We ran BEEF-vdW against the same mixture on Nb3N5 (niobium nitride) (Cmcm, no. 63) (compare: mixture) and found that its BEEF-vdW decomposition energy ΔE_d (compound minus competing-phase mixture) is 61 meV atom⁻¹.